DFT results

Q: What does r2SCAN give for PtGa3 in #63?
A: The density of states at the Fermi level with spin-orbit coupling is 0.25 per eV per atom.

Task: estimate the r2SCAN result for HgTcF5 in #15.
Answer: density of states at the Fermi level with spin-orbit coupling 0.14 per eV per atom

Task: estimate the r2SCAN result for Sc2RhIrIn4 in #38.
Answer: density of states at the Fermi level with spin-orbit coupling 0.46 per eV per atom

Q: What does r2SCAN give for HfTiCu in I4mm?
A: The density of states at the Fermi level with spin-orbit coupling is 0.48 per eV per atom and the cohesive energy Ec including the spin-orbit interaction is 4.97 eV per atom.